First-principles data

Within r2SCAN, HfNi2Si3 (space group I4/mmm, tetragonal) is found to have a Hf 5d projected DOS at the Fermi level (states/eV per Hf atom) of 0.45, a Ni 3d projected DOS at the Fermi level (states/eV per Ni atom) of 0.38 and a Si 3p projected DOS at the Fermi level (states/eV per Si atom) of 0.15.
Within r2SCAN+rVV10, IrS6Ta2 (space group C2/m, monoclinic) is found to have a formation energy from the elements of -0.96 eV per atom.
Ge3La2MgNi4 (space group P-4m2, tetragonal) was studied in r2SCAN, where its bare plasma frequency ω_pl equals 3.64 eV, its RMS Fermi velocity equals 4.10 ×10⁵ m/s, its λ × ρ_0 equals 15.9 ×10⁻¹⁶ Ω m², its lowest free-carrier plasma energy equals 2.75 eV, its largest principal value of ω_p equals 4.01 eV and its resistivity–mean free path product along the best axis equals 13.1 ×10⁻¹⁶ Ω m².
CePd2Zn3 (space group P6/mmm, hexagonal) was studied in r2SCAN, where its crystallographic density D_x equals 8.58 g/cc.
PtRh6W (space group C2/m, monoclinic) was studied in r2SCAN, where its V/N equals 14.1 Å³ per atom.
Within r2SCAN, AlCa2Ga2 (space group C2/m, monoclinic) is found to have an elastic tensor component C46 of 6.0 GPa.
PdS4Ti2 (space group C2/m, monoclinic) was studied in r2SCAN, where its unscreened Drude ħω_p equals 2.01 eV, its minimum unscreened plasma energy over polarizations equals 1.63 eV, its lowest plasmon frequency equals 20.58 eV, its solar absorptance of an opaque sample equals 54 %, its luminous transmittance T_lum for a 10 nm thin film equals 40 % and its spectral width of the indefinite-permittivity range equals 0.00 eV.
Within r2SCAN, CuPZr (space group P4/nmm, tetragonal) is found to have an absorptive part of the interband relative permittivity at 0.5 eV of 42, an absorptive part of the interband relative permittivity at 0.75 eV of 41, an absorptive part of the interband relative permittivity at 1 eV of 31, an absorptive part of the interband relative permittivity at 1.25 eV of 25, an absorptive part of the interband relative permittivity at 1.5 eV of 22 and an absorptive part of the interband relative permittivity at 2 eV of 20.
C9H14N3O10S3Sm (space group P-1) was studied in r2SCAN+rVV10 shifted to the HSE06 gap, where its zero-frequency electronic refractive index equals 1.77, its ion-clamped dielectric constant equals 3.14, its optical constant n at 589 nm equals 1.81, its static electronic birefringence equals 0.232, its Δn at 589 nm equals 0.265 and its Abbe coefficient equals 26.
Ni6SnTa (space group P4/mmm, tetragonal) was studied in r2SCAN, where its average net Bader charge per Ta atom equals 1.36 e, its average net Bader charge per Ni atom equals -0.31 e and its average net Bader charge per Sn atom equals 0.50 e.
MgSi3Sr2Zn4 (space group P-4m2, tetragonal) was studied in r2SCAN, where its EFG tensor eigenvalue V_zz for Sr equals -3.13 ×10²¹ V/m², its asymmetry parameter η of the Sr EFG tensor equals 0.96, its magnitude of the Sr quadrupole coupling constant equals 23.0 MHz, its highest ν_NQR(Sr) equals 3.54 MHz, its EFG tensor eigenvalue V_zz for Mg equals -1.74 ×10²¹ V/m² and its asymmetry parameter η of the Mg EFG tensor equals 0.00.
Within r2SCAN, BaPt2CuGa4 (space group R-3m) is found to have an absorptive part of the interband relative permittivity at 3 eV of 8.3 and an absorptive part of the interband relative permittivity at 5 eV of 6.4.